DFT-r2SCAN predicts that Mg2B2O (R-3m) has a D_calc of 3.01 g cm⁻³, a cohesive energy of 4.98 eV/atom and a DOS at the Fermi level of 0.145 per eV per atom.